First-principles data

DFT-PBEsol predicts that the Fe_Ni defect in nickel monoaluminide (Pm-3m, #221) (remark: it's magnetic in only some functionals) has a Fe defect site moment along the supercell's total magnetic moment of 0.00 μ_B.
r2SCAN ΔSCF gives an O atom (neighbours In at 2.03 Å (which has 5 O), In at 2.19 Å (6 O), In at 2.21 Å (6 O), In at 2.22 Å (5 O); 2.58 Å from the defect) at an O vacancy (charge +2; the missing O was bonded to 4 In; nearest metals In at 1.9 Å, In at 2.3 Å, In at 2.6 Å, In at 2.8 Å and In at 3.0 Å) in In2O3 in the amorphous state (remark: not checked against measurements; a learned potential made the glass; without the cell's charged background, about 0.2 eV higher per unit of positive charge) an O 1s BE shift vs. mean O BE of the defect-free film of 0.81 eV.
DFT-r2SCAN gives Va_Si-F_i in zinc-blende SiGe (chemically ordered alloy, total spin moment of 0 μ_B in the +1 charge state and 1 μ_B in the 0 charge state) (remark: the same atoms are lower as another defect; this method missed its lab check) an E(1+/0) - E_VBM of 0.13 eV and an E_CBM - E(1+/0) of 0.64 eV.
harmonic transition-state theory on rev-vdW-DF2 gives the reaction Zn(N(CH3)2)(C2H5)* → Zn(N(CH3)2)* + C2H5* on Mo(110) (remark: this method missed its lab check on barriers) a log10 k_fwd (s⁻¹) at 200 °C of 8.7, a log10 k_fwd (s⁻¹) at 300 °C of 9.2, a log10 k_fwd (s⁻¹) at 400 °C of 9.5, a log₁₀(k_−1/s⁻¹), reverse step, per site with θ = 1 for each reacting adsorbate, T = 300 °C of 4.6 and a log10 γ at 300 °C, γ = reaction probability per gas-surface collision of 0.0.
rev-vdW-DF2 predicts that splitting of RhH(PF3)* into co-products RhH* and PF3* on the (111) face of rhodium (remark: this method missed its lab check; a ligand is bound by another atom than usual) has an activation energy from the adsorbed reactant of 0.18 eV.
r2SCAN+rVV10 predicts that H2O adsorbed on a full inhibitor layer of trimethoxy(propyl)silane (bound by Si(nPr)(OMe)3 → SiC6H15O3* + ½ H2; 1.9 per nm²) on Ru(0001) (clean surface) (simulation cell cross-section 1.57 nm²) has an adsorption-induced dipole moment per cell, positive if its positive end points away from the surface of 0.07 e Å, a work-function shift on adsorption of -0.08 eV, a zero-point vibrational energy correction to E_ads of 0.12 eV and a harmonic adsorption entropy at 250 °C and 1 bar of -157 J/(mol K).
r2SCAN+rVV10 predicts that (Mg, Hf)-codoped w-Al0.67Sc0.33N with Mg on 8.33% and Hf on 8.33% of cation sites (zero stress, single Al24Sc16Hf4Mg4N48 SQS, lowest-energy unconstrained switching path found, 48 f.u. reversed) (remark: not checked against measurements) has a ferroelectric switching barrier of 17.3 meV per formula unit.
r2SCAN+rVV10 predicts that the band of the Si-O stretch of OH bonded to Si (mixed with the motion of the slab's own bonds; the higher in wavenumber of 2 such; one mode per cell) at the reacting site after the step Hf-O-H* + ZrCl4 → Hf-O-ZrCl3* + HCl (earlier: HfCl4 binds at O-H and loses Cl as HCl, then H2O replaces the grafted group's Cl with OH, releasing HCl (three times)) on (101) surface of α-cristobalite SiO2 with 4.9 Q³ silanols/nm² (supercell cross-section 1.6 nm²) (remark: such values missed their lab check in r2SCAN+rVV10; the product may have lower forms) has a band position (harmonic approximation) of 975 1/cm and a harmonic vibrational frequency upon H-to-D isotopic substitution of 948 1/cm.
HSE06-D3(BJ) gives the band of the rock of NH2 bonded to Al (mixed with the wag of NH2 bonded to Al; the higher in wavenumber of 2 such; one mode per cell) at the reacting site after the step N-H* + HfCl4 → N-HfCl3* + HCl on AlN(10-10), with one NH2 on each top Al and one H on each top N (0.9 nm² cell) (remark: the product may have lower forms) a band position (harmonic approximation) of 798 1/cm.
PBEsol (partly with r2SCAN force constants) + T-matrix and Boltzmann transport predicts that the N_O defect in α-aluminium oxide (defect charge -1, conc. 1E20 cm-3, w/o free-carrier scattering, directional avg.) (remark: the same calculation in r2SCAN missed its lab check on dopants that give free carriers; the defect's scattering is probably a little low) has a phononic thermal conductivity kph at 200 K of 67.0 W/mK, a phononic thermal conductivity kph at 400 K of 24.4 W/mK and a phononic thermal conductivity kph at 600 K of 15.6 W/mK.
r2SCAN-D4//ωB97X-D3(BJ) predicts that electron ionization of gaseous TiF2(OH)2 with neutral loss of TiF2(OH) to leave OH⁺ and 2 free electrons (remark: not checked against measurements) has a 0 K thermochemical threshold energy of 17.72 eV.
r2SCAN+rVV10 gives (Li, Si)-codoped w-AlN with Li on 8.33% and Si on 16.7% of cation sites (unstressed, disorder represented by a single Al36Si8Li4N48 quasirandom cell) a mean Z* of N normal to the c axis of -2.51 e and a mean Born effective charge of nitrogen parallel to the c axis of -2.63 e.
BEEF-vdW on rescaled rev-vdW-DF2 geometries gives Zn in place of one Cu atom 2.5 Å below the Cu(110) surface (remark: the same calculation in rev-vdW-DF2 missed its lab check on pure metals) a ΔE_sub (Zn from Zn(s), Cu to Cu(s)) of -0.23 eV and a segregation energy ΔE_seg referenced to a like site 3.7 Å beneath the surface (negative values favour this site) of -0.03 eV.
ωB97X-D3(BJ) gives the insertion TiF4(g) + SiF2(g) → Ti(SiF3)F3(g) a R_Ti–F (reacting bond in reactant 1) of 1.74 Å, a Mayer bond index for the Ti-F bond that reacts in the first reactant of 0.98 and a Hirshfeld charge q_Ti in reactant 1 of 0.84 e.
DFT-r2SCAN predicts that an O atom (bonded to 1 In, 2 Ga and 1 Zn; 3.96 Å from the defect) at interstitial H (charge -1; as a hydroxyl; nearest metals Zn at 2.4 Å, Zn at 2.4 Å, Zn at 2.5 Å, In at 2.7 Å and Ga at 2.8 Å) in InGaZnO4 in the amorphous state (remark: not checked against measurements; a learned potential made the glass; metals trap two of the electrons, and in HSE06 such forms are almost never as stable as charge +1; includes a lasting rearrangement of the glass; without the cell's charged background, about 0.2 eV higher per unit of positive charge; with the core hole its sign may differ) has an initial-state O 1s core-level binding energy shift relative to the O average in the defect-free film of 0.39 eV and an O 1s binding energy shift in the initial-state approximation, relative to the same atom without the defect of 0.05 eV.
a collision-limit estimate on CCSD(T)//PBE0-D3(BJ) predicts that the gas-phase reaction ZnMe(acac) → ZnMe + acac (acac: acetylacetonato) (remark: not checked against measurements) has a log10 of the upper limit to the high-pressure-limit rate constant (s⁻¹) at 200 °C of -27.6, a log10 of the upper limit to the high-pressure-limit rate constant (s⁻¹) at 300 °C of -19.4 and a log10 of the upper limit to the high-pressure-limit rate constant (s⁻¹) at 400 °C of -13.7.
r2SCAN+rVV10 gives perovskite SrTiO3 ((110) film clamped to the lattice of CaRuO3, space group Imm2) (remark: not checked against measurements) a mean strontium–ligand distance of 2.701 Å, a shortest Sr–ligand distance of 2.563 Å, an effective coordination number (ECoN) of Sr of 11.3, a maximum Sr displacement from the ideal position of 0.02 Å, a mean titanium–ligand distance of 1.937 Å and a shortest Ti–ligand distance of 1.919 Å.
RPBE gives the W_Au defect in gold (Fm-3m, #225) (remark: it's magnetic in only some functionals) a W defect site moment along the supercell's total magnetic moment of 1.00 μ_B.
r2SCAN + T-matrix and Boltzmann transport predicts that the La_Ga defect in zinc-blende gallium monoarsenide (charge state 0, optimized geometry with off-center La, 1E20 defects/cc) (remark: this method missed its lab check; rough, as an atom is too loosely held to be harmonic) has a mean phonon scattering rate at 0.5 THz due solely to defect-induced IFC changes of 0.16 ns⁻¹, a mean phonon scattering rate at 1 THz due solely to defect-induced IFC changes of 10 ns⁻¹, a mean phonon scattering rate at 1.5 THz due solely to defect-induced IFC changes of 54 ns⁻¹, a mean phonon scattering rate at 2 THz due solely to defect-induced IFC changes of 100 ns⁻¹, a mean phonon scattering rate at 3 THz due solely to defect-induced IFC changes of 72 ns⁻¹ and a mean phonon scattering rate at 4 THz due solely to defect-induced IFC changes of 40 ns⁻¹.
RPBE predicts that phosphorus at the coincidence-lattice interface of ruthenium (0001) with the nitrogen-terminated (111) face of TiN (1 solute per 1.01 nm², 16:13 surface unit cell match, twist angle 13.9°, TiN strain 0.3% and 0.3%) (remark: the same calculation in r2SCAN missed its lab check; an idealized interface, with no sites tried inside the TiN) has a change in ideal work of separation per segregant atom, Rice-Wang thermodynamic model, segregant on the TiN fracture surface (negative if embrittling) of -1.02 eV.
HISS predicts that an O vacancy holding two H in amorphous In-Ga-Zn oxide (In:Ga:Zn = 3:1:2) (remark: a learned potential made the glass; not checked against measurements; in r2SCAN it would probably ionise first at some sites; a larger cell would probably lower r2SCAN's barrier at some sites) has a σ over sites of the lowest single-hop ΔE‡ for 2 M–H → M–H + OH at q = 0 of 0.26 eV.
r2SCAN+rVV10 predicts that the band of the symmetric Hf-Cl stretch of Cl bonded to Hf (one mode per cell) at the reacting site after the step Si-H* + HfCl4 → Si-HfCl3* + HCl on fully H-covered Si(111) surface (one terminal H per first-layer Si) (supercell cross-section 1.2 nm²) (remark: the product may have lower forms) has a ⟨d⟩ of the stretching bonds of 2.298 Å and a longitudinal interatomic force constant (Cartesian IFC) of the bond of 16.4 eV/Å².
ωB97M(2) with measured sublimation enthalpies and rev-vdW-DF2's formation energy of the solid predicts that the reaction Ni(Me-amd)2(g) + Si2H6(g) → NiSi2(s) + HMe-amd(g) + CH3NCCH2(g) + CH2NH(g) + 3 H2(g) (HMe-amd: N,N'-dimethylacetamidine, Me-amd: N,N'-dimethylacetamidinate) (remark: the same calculation in ωB97M-V missed its lab check) has a ΔrH(298 K) of 0.59 eV.
r2SCAN+rVV10 predicts that the La_Al defect in AlIn3As4 (P-43m, #215) (ordered alloy) has a nearest-neighbour La–As distance, charge state 0 of 2.88 Å and a magnitude of the La displacement from its lattice site for defect charge 0 of 0.08 Å.
ωB97M-V//ωB97X-D3(BJ) predicts that the process e⁻ + Ni(C2H4)(CO)3 → Ni(CO)3⁻ + C2H4 (DEA, gas phase) (remark: not checked against measurements) has a 0 K thermochemical threshold energy of -0.26 eV.
CCSD(T)//ωB97X-D3(BJ) gives the gas-phase electron-impact dissociative ionization e + SiHI2 → SiHI⁺ + I + 2e (remark: not checked against measurements) a 0 K thermochemical threshold energy of 10.58 eV.
DFT-HSE06 predicts that V_O in amorphous In-Zn-O (In:Zn = 5:1 at. ratio) (average of 3 sites, O surrounded by 3 In + 1 Zn) (remark: a learned potential made the glass; not checked against measurements) has a lowest vacancy hopping barrier for a single hop in the +2 charge state of 0.58 eV.
PBE0-D3(BJ) gives the gas-phase reaction Ga(acnac)3 → Ga(acnac)2 + acnac (acnac: 4-methylamino-3-penten-2-onato) a d_reactant(Ga-N), leaving ligand of 2.049 Å, a d_reactant(Ga-O), leaving ligand of 1.994 Å, a total Wiberg-Mayer bond index to the leaving ligand of 0.89, a sum of Bader atomic charges over the leaving ligand in the reactant of -0.66 e and an electronic dissociation energy with fragments kept at their geometries in the reactant of 466 kJ mol⁻¹.
ωB97M-V//ωB97X-D3(BJ) gives the gas-phase dissociation HfCl3(O2CH) → HfCl3 + O2CH (remark: not checked against measurements) a BDE at 0 K of 5.68 eV.
DFT-r2SCAN predicts that an SnS-type monolayer of SnSe (at -1% biaxial strain, relaxed from a polar start) (remark: not checked against measurements) has a σAC (2D stress along armchair, positive for tension) of -0.36 N/m and a 2D stress σ along the zigzag direction (σ > 0 for tension) of -0.59 N/m.
r2SCAN on r2SCAN+rVV10 geometries predicts that the reaction Mg-O + H2O → Mg-OH + H-O of one molecule with one Mg-O bond in MgAl2O4 in the amorphous state (at a representative 2.05 Å Mg–O bond, with the attacked Mg coordinated by 5 O, and the leaving O by 3 Al and 1 Mg at 96°, 111° and 114° to that bond) (remark: barely checked against measurements; a learned potential made the glass; other bonds change too; probably about 0.2 eV too low, to judge by coupled cluster on molecules; the search is unsure in glasses with a metal; the attacked bond doesn't fully break) has an energy of the transition state with respect to the separated reactants (free molecule and glass) of 0.96 eV.
PBE0-D3(BJ) predicts that the gas-phase reaction AlBr3(NH2Me) → AlBr3 + MeNH2 (remark: this method missed its lab check) has a DH_298 (bond dissociation enthalpy) of 170.5 kJ mol⁻¹ and a molar reaction entropy Δ_rS_m at 298 K and 1 bar of 157 J/(mol K).